{"compound": "Sn₃AgZr₅", "space_group": "No. 193", "system": "Ga-for-Sn substitution (GaSn), 8.33% Ga", "method": "r2SCAN meta-GGA", "lattice constant a [Å]": 8.701, "lattice constant c [Å]": 5.924, "mean distance from the doped site to its 9 nearest neighbours [Å]": 2.954, "change in volume per atom [%]": -0.689}
{"compound": "Co₁₂Mo₂WTi", "space_group": "No. 187", "system": "Re-for-Mo substitution (ReMo), 1 in 6", "method": "r2SCAN meta-GGA", "lattice constant a [Å]": 5.045, "lattice constant c [Å]": 8.088, "mean distance from the doped site to its 12 nearest neighbours [Å]": 2.507, "change in volume per atom [%]": -0.150}